HSE06 (free layers: 2, layers: 4) run on oxygen on a monolayer of Re on Ru(0001) at -1% strain finished: ΔE_ads(O, θ = 1/4 ML) = -3.29 eV, differential E_ad of O (θ from 1/4 to 1/2 ML) = -3.28 eV, ΔWF at 1/4 ML coverage = 0.05 eV